At the LC-ωPBE-D3(BJ)/SMD//B3LYP-D4 level, the aqueous oxidation of the Si-H bond of Si(SiH3)3-H (a cluster model of silicon) by HO2⁻ (no further explicit waters, etchant at 1 mol/L, multistep oxidation) (remark: this method missed its lab check; B3LYP-D4 and ωB97M-V disagree, so the saddle may be misplaced; with so few waters the barrier may be far off) shows an overall free-energy barrier ΔG‡ (25 °C, largest climb from the reactants or any earlier minimum) of 94.0 kJ/mol and a log10(k_Eyring/s⁻¹) per bond at 25 °C with 1 mol/L etchant of -3.7.
At the r2SCAN-D4/SMD//B3LYP-D4 level, Si-O scission by HO₂⁻(aq) (no O-O scission in the anion, SiO₂ modeled as the cluster SiF₃-OSi(OH)₃) (3 added explicit waters, c(etchant) = 1 mol/L, associative path instead of the lowest path located) (remark: this method missed its lab check; the vibrations don't confirm a saddle) shows an overall free-energy barrier ΔG‡ (25 °C, largest climb from the reactants or any earlier minimum) of 41.6 kJ/mol.
According to LC-ωPBE-D3(BJ)/SMD//B3LYP-D4, Si-O bond scission in Si(CH₃)₂(OH)-OSiH₃ (low-k OSG cluster model) by aqueous HF in the presence of H₃PO₄ (associative route in 1 M pre-associated etchant with 3 extra explicit solvent waters, an alternative to the lowest-lying route located) (remark: this method missed its lab check) has an overall free-energy barrier ΔG‡ (25 °C, largest climb from the reactants or any earlier minimum) of 79.0 kJ/mol.
At the ωB97M-V/SMD//B3LYP-D4 level, the aqueous-phase oxidation of Si(SiH₃)F₂-SiH₃ (a model cluster for silicon) by HO₂⁻ at the Si-Si bond (2 additional explicit waters, etchant concentration 1 mol L⁻¹, via a stepwise oxidation mechanism, not the lowest route located) (remark: this method missed its lab check; rough, as a constrained structure stands in for a saddle) shows an overall free-energy barrier ΔG‡ (25 °C, largest climb from the reactants or any earlier minimum) of 34.6 kJ/mol.
According to ωB97M-V/C-PCM//B3LYP-D4, hydrolytic cleavage of the germanium–silicon bond of the SiGe model compound Ge(SiH₃)(OH)₂-SiH₃ by H2O in an aqueous medium (1 extra explicit H2O, pure water, direct path, no adduct) (remark: this method missed its lab check; ωB97M-V's barriers for Ge and SiGe are far above those from measured etch rates) has an overall free-energy barrier ΔG‡ (25 °C, largest climb from the reactants or any earlier minimum) of 167.6 kJ/mol and a lg(k/s⁻¹) per bond from Eyring theory in pure H2O at 25 °C of -16.6.
According to PBE0-D3(BJ)/SMD//B3LYP-D4, the aqueous cleavage of the Zn-S bond of Zn(OH)(H2O)2-SH (a cluster model of ZnS) by OH⁻ (3 further explicit waters, etchant at 1 mol/L, hydrolysis) (remark: this method missed its lab check; the metal has fewer neighbors than in many solids, so may react far more easily than its film; the metal may hold too few waters; ωB97M-V's barriers on metals are below measured ones) has an overall free-energy barrier ΔG‡ (25 °C, largest climb from the reactants or any earlier minimum) of 60.6 kJ/mol and a log10(k_Eyring/s⁻¹) per bond at 25 °C with 1 mol/L etchant of 2.2.
According to PBE0-D3(BJ)/SMD//B3LYP-D4, Si–O bond cleavage in Si(OSiH₃)F₂-OSiH₃ (a cluster model of SiO₂) by OH⁻ in aqueous solution (etchant at 1 mol/L, no additional explicit waters, associative path) (remark: this method missed its lab check; with so few waters the barrier may be far off) has an overall free-energy barrier ΔG‡ (25 °C, largest climb from the reactants or any earlier minimum) of 67.6 kJ/mol and a log10(k_Eyring/s⁻¹) per bond at 25 °C with 1 mol/L etchant of 1.0.
At the PBE0-D3(BJ)/SMD//B3LYP-D4 level, H₂F₃⁻-mediated Si–N bond breaking in the Si(NHSiH₃)₂(NH₂)-NH₂ cluster model of silicon nitride in water (explicit solvation by 3 further H2O, 1 mol dm⁻³ etchant, by an associative mechanism) (remark: this method missed its lab check; another path, with a much lower barrier, may be taken instead; a deeper minimum may come first, from which it would be higher; ωB97M-V's Si-N barriers are far below those from measured etch rates) shows an overall free-energy barrier ΔG‡ (25 °C, largest climb from the reactants or any earlier minimum) of 25.5 kJ/mol and a log10(k_Eyring/s⁻¹) per bond at 25 °C with 1 mol/L etchant of 8.3.
According to ωB97M-V/SMD//B3LYP-D4, the aqueous cleavage of the Zr-O bond of Zr(OH)3-OZr(OH)3 (a cluster model of ZrO2) by acid hydrolysis with H3O⁺ (6 further explicit waters, etchant at 1 mol/L, hydrolysis) (remark: this method missed its lab check; the metal has fewer neighbors than in many solids, so may react far more easily than its film; the metal may hold too few waters; ωB97M-V's barriers on metals are below measured ones; forms with a further bridge, which can be much lower, were left out) has an overall free-energy barrier ΔG‡ (25 °C, largest climb from the reactants or any earlier minimum) of 63.2 kJ/mol and a log10(k_Eyring/s⁻¹) per bond at 25 °C with 1 mol/L etchant of 1.7.
According to ωB97M-V/C-PCM//B3LYP-D4, the aqueous reaction of the OH⁻ ion with Zr(OH)₃-NHZr(OH)₃ (a model cluster for the oxidised surface of zirconium nitride) that breaks the Zr–N bond (3 extra explicit H2O, [etchant] = 1 M, hydrolysis pathway) (remark: this method missed its lab check; the metal has fewer neighbors than in many solids, so may react far more easily than its film; the metal may hold too few waters; ωB97M-V's barriers on metals are below measured ones; forms with a further bridge, which can be much lower, were left out) has an overall free-energy barrier ΔG‡ (25 °C, largest climb from the reactants or any earlier minimum) of 66.2 kJ/mol and a log10(k_Eyring/s⁻¹) per bond at 25 °C with 1 mol/L etchant of 1.2.
At the ωB97M-V/SMD//B3LYP-D4 level, wet-chemical oxidation of the Si-Si bond in the silicon model cluster SiF₃-SiF₃ by aqueous HO₂⁻ (3 additional explicit waters, etchant concentration 1 mol L⁻¹, via a stepwise oxidation mechanism, not the lowest route located) (remark: this method missed its lab check) shows an overall free-energy barrier ΔG‡ (25 °C, largest climb from the reactants or any earlier minimum) of 32.6 kJ/mol.
At the PBE0-D3(BJ)/SMD//B3LYP-D4 level, the Sn(OH)₃-NHSn(OH)₃ + HF reaction in water (Sn–N cleavage, cluster model of an oxidized Sn nitride surface) (microsolvated by 3 extra waters, 1 mol/L etchant, metal binds the entering ligand first) (remark: this method missed its lab check; the metal has fewer neighbors than in many solids, so may react far more easily than its film; the metal may hold too few waters; ωB97M-V's barriers on metals are below measured ones; forms with a further bridge, which can be much lower, were left out) shows an overall free-energy barrier ΔG‡ (25 °C, largest climb from the reactants or any earlier minimum) of 67.9 kJ/mol and a log10(k_Eyring/s⁻¹) per bond at 25 °C with 1 mol/L etchant of 0.9.
According to PBE0-D3(BJ)/SMD//B3LYP-D4, the aqueous cleavage of the Hf-O bond of Hf(OH)3-OTi(OH)3 (a cluster model of doped or mixed HfO2) by HF2⁻ (3 further explicit waters, etchant at 1 mol/L, an alternative to the lowest path found, a path on which the metal first binds the new group) (remark: this method missed its lab check; the metal has fewer neighbors than in many solids, so may react far more easily than its film; the metal may hold too few waters; ωB97M-V's barriers on metals are below measured ones; forms with a further bridge, which can be much lower, were left out) has an overall free-energy barrier ΔG‡ (25 °C, largest climb from the reactants or any earlier minimum) of 81.4 kJ/mol.
According to r2SCAN-D4/SMD//B3LYP-D4, the oxidation of the Si-Si bond in the silicon cluster model Si(SiH₃)(OH)₂-SiH₃ by H₂O₂ in aqueous solution (etchant 1 mol/L, concerted oxidation, no added explicit water molecules) (remark: this method missed its lab check) has an overall free-energy barrier ΔG‡ (25 °C, largest climb from the reactants or any earlier minimum) of 69.9 kJ/mol and a log10(k_Eyring/s⁻¹) per bond at 25 °C with 1 mol/L etchant of 0.5.
At the r2SCAN-D4/SMD//B3LYP-D4 level, Sn–O bond cleavage in Sn(OH)₃-OSn(OH)₃ (a cluster model of SnO₂) by HF₂⁻ in aqueous solution (no added explicit waters, c(etchant) = 1 mol dm⁻³, path starting with coordination of the new group to the metal) (remark: this method missed its lab check; the metal has fewer neighbors than in many solids, so may react far more easily than its film; the metal may hold too few waters; with so few waters the barrier may be far off; ωB97M-V's barriers on metals are below measured ones; forms with a further bridge, which can be much lower, were left out) shows an overall free-energy barrier ΔG‡ (25 °C, largest climb from the reactants or any earlier minimum) of 42.1 kJ/mol and a log10(k_Eyring/s⁻¹) per bond at 25 °C with 1 mol/L etchant of 5.4.
According to ωB97M-V/C-PCM//B3LYP-D4, the aqueous cleavage of the Si-O bond of Si(CH3)2(OH)-OH (a cluster model of a low-k organosilicate) by OH⁻ (explicit solvation by 3 further H2O, 1 mol dm⁻³ etchant, by an associative mechanism) (remark: this method missed its lab check) has an overall free-energy barrier ΔG‡ (25 °C, largest climb from the reactants or any earlier minimum) of 64.2 kJ/mol and a log10(k_Eyring/s⁻¹) per bond at 25 °C with 1 mol/L etchant of 1.5.